First-principles data

| compound | symmetry | functional | result |
|---|---|---|---|
| Cu₂La₂Zn | Cmmm, #65 | r²SCAN | nearest neighbours (Cu–Cu) 2.47 Å; nearest neighbours (Cu–Zn) 2.92 Å; nearest neighbours (La–Cu) 3.04 Å |
| In₄MnS₈Tl | R3m, #160 | r²SCAN | nearest neighbours (Mn–S) 2.49 Å; nearest neighbours (In–S) 2.55 Å; nearest neighbours (Tl–S) 2.63 Å |
| K3SbSe3S | R3c | r2SCAN+rVV10 | nearest neighbours (Sb–S) 2.35 Å; nearest neighbours (Sb–Se) 2.50 Å; nearest neighbours (K–S) 3.12 Å |
| Lu₃NTl | Pm3̄m, #221 | r²SCAN | nearest neighbours (Lu–N) 2.33 Å; nearest neighbours (Lu–Tl) 3.29 Å |
| LaPbPd | P6̄2m, #189 | r²SCAN | nearest neighbours (Pd–Pb) 2.90 Å; nearest neighbours (La–Pd) 3.17 Å |
| AsBaCdI | R3̄m, #166 | r2SCAN+rVV10 | nearest neighbours (Cd–As) 2.79 Å; nearest neighbours (Ba–As) 3.34 Å; nearest neighbours (Ba–I) 3.38 Å |
| Nb2AuGa3 | P63/mmc | r²SCAN | nearest neighbours (Ga–Ga) 2.47 Å; nearest neighbours (Au–Ga) 2.58 Å; nearest neighbours (Nb–Nb) 2.87 Å |
| Al₄CaH₂O₁₂Si₂ | Cc, #9 | r²SCAN | nearest neighbours (H–O) 0.96 Å; nearest neighbours (Si–O) 1.62 Å; nearest neighbours (Al–O) 1.72 Å; nearest neighbours (Ca–O) 2.40 Å |
| AcBiO₈Pa₂ | Pmmm, #47 | r²SCAN | nearest neighbours (Pa–O) 2.31 Å; nearest neighbours (Bi–O) 2.45 Å; nearest neighbours (Ac–O) 2.51 Å |
| KInCl4 | Pnna | r2SCAN+rVV10 | nearest neighbours (In–Cl) 2.37 Å; nearest neighbours (K–Cl) 3.15 Å |
| C₁₅H₁₃ClI₂N₂O₃ | P1̄, #2 | r2SCAN+rVV10 | nearest neighbours (C–Cl) 1.74 Å; nearest neighbours (C–I) 2.09 Å |
| La10NiSb5 | Pmc21 | r2SCAN+rVV10 | nearest neighbours (La–Ni) 2.78 Å; nearest neighbours (La–Sb) 3.13 Å |
| Ce₃K₃O₈Pu | R3̄m, #166 | r2SCAN+U | nearest neighbours (Pu–O) 2.26 Å; nearest neighbours (Ce–O) 2.41 Å; nearest neighbours (K–O) 2.86 Å |
| La2Cu2Au | C2/m | r²SCAN | nearest neighbours (Cu–Cu) 2.43 Å; nearest neighbours (Cu–Au) 2.62 Å; nearest neighbours (La–Cu) 3.11 Å |
| SnTeSe | Pmn21 | r2SCAN+rVV10 | nearest neighbours (Sn–Se) 2.74 Å; nearest neighbours (Sn–Te) 2.91 Å |
| CdGeO₄Tl₂ | Pmn2₁, #31 | r2SCAN+rVV10 | nearest neighbours (Ge–O) 1.76 Å; nearest neighbours (Cd–O) 2.18 Å; nearest neighbours (Tl–O) 2.43 Å |
| fluorite-type AuGa₂ | - | r²SCAN | nearest neighbours (Au–Ga) 2.64 Å |
| Pd₃Zn₂Zr₃ | P6₃/mcm, #193 | r²SCAN | nearest neighbours (Zn–Zn) 2.62 Å; nearest neighbours (Zr–Pd) 2.74 Å |
| Cu₂Pd₆Zn | Fmmm, #69 | r²SCAN | nearest neighbours (Pd–Cu) 2.58 Å; nearest neighbours (Pd–Zn) 2.60 Å |
| ordered Hf₀.₂₅Ti₀.₇₅Fe | P4/mmm, #123 | r²SCAN | nearest neighbours (Ti–Fe) 2.56 Å; nearest neighbours (Hf–Fe) 2.61 Å |
| CrF₄Sr | C2/c, #15 | r2SCAN+U | nearest neighbours (Cr–F) 1.98 Å; nearest neighbours (Sr–F) 2.47 Å |
| Ag₄AuSc₅ | P4/mmm, #123 | r²SCAN | nearest neighbours (Sc–Au) 2.93 Å; nearest neighbours (Sc–Ag) 2.95 Å |
| Ca₆NSSn₂ | Fm3̄m, #225 | r2SCAN+rVV10 | nearest neighbours (Ca–N) 2.37 Å; nearest neighbours (Ca–S) 2.69 Å; nearest neighbours (Ca–Sn) 3.58 Å |
| C9H8N2S5 | P-1 | r2SCAN+rVV10 | nearest neighbours (C–H) 1.09 Å; nearest neighbours (C–N) 1.16 Å; nearest neighbours (C–C) 1.39 Å; nearest neighbours (C–S) 1.67 Å |
| NiCu4Zn15 | P4/mmm | r²SCAN | nearest neighbours (Ni–Zn) 2.60 Å; nearest neighbours (Zn–Zn) 2.60 Å; nearest neighbours (Cu–Zn) 2.64 Å |
| LuN₂Sc | R3̄m, #166 | r²SCAN | nearest neighbours (Sc–N) 2.29 Å; nearest neighbours (Lu–N) 2.34 Å |
| B₂La₂N₂NiRu | P4̄m2, #115 | r²SCAN | nearest neighbours (B–N) 1.48 Å; nearest neighbours (Ni–B) 2.18 Å; nearest neighbours (Ru–B) 2.18 Å; nearest neighbours (La–N) 2.54 Å |
| BCuPd₃Sr | P6/mmm, #191 | r²SCAN | nearest neighbours (Pd–B) 2.18 Å; nearest neighbours (Pd–Cu) 2.67 Å; nearest neighbours (Sr–Pd) 3.14 Å; nearest neighbours (Sr–Cu) 3.21 Å |
| Cl₂Cr₂O | Fddd, #70 | r2SCAN+U | nearest neighbours (Cr–O) 2.01 Å; nearest neighbours (Cr–Cl) 2.39 Å |
| C₃OS₃Sc₈ | R3̄m, #166 | r²SCAN | nearest neighbours (Sc–C) 2.30 Å; nearest neighbours (Sc–O) 2.35 Å; nearest neighbours (Sc–S) 2.59 Å |
| La₂PdPt₃Sn₄ | P4̄m2, #115 | r²SCAN | nearest neighbours (Pt–Sn) 2.62 Å; nearest neighbours (Pd–Sn) 2.67 Å; nearest neighbours (La–Pd) 3.48 Å |
| AmMoN₃ | C2/c, #15 | r²SCAN | nearest neighbours (Mo–N) 1.78 Å; nearest neighbours (Am–N) 2.33 Å |